1. ZrSeTe (P3m1), freestanding sheet, layer count 3: DFT-LDA cleaving energy 0.3 J m-2
2. beta-InSe, freestanding sheet, layer count 1: SevenNet-0+D3(BJ) (machine-learned potential) cleaving energy 0.3 J m-2